First-principles data

A H interstitial paired with As substituting for Si (H_i–As_Si) in 4H-CSi (4H polytype, charge +1, spin 1/2, on the quasi-cubic site of Si, about Cs symmetry, nucleus: C with 1 H at 1.13 Å and 3 Si at 1.87 to 1.88 Å, 2.38 Å from the atom with the most spin) was studied in r²SCAN on HSE06 geometries (remark: this charge is never the stable one; in a test radical the isotropic part was over 25% off the all-electron value), where its ¹³C isotropic hyperfine parameter a_iso equals 185 MHz and its dipolar ¹³C hyperfine coupling constant T (A∥ = a_iso + 2T) equals 1.18 MHz.
Cl on C's site in C [Fd-3m] (charge +1, spin 1, about C2v symmetry, nucleus: C with 4 C at 1.52 to 1.55 Å, 2.25 Å from the atom with the most spin, mean of 4 alike) was studied in DD-PBE0 on HSE06 geometries, where its ¹³C isotropic hyperfine parameter a_iso equals 17.3 MHz, its dipolar ¹³C hyperfine coupling constant T (A∥ = a_iso + 2T) equals 1.56 MHz and its local spin population from Voronoi analysis equals 0.029 electrons.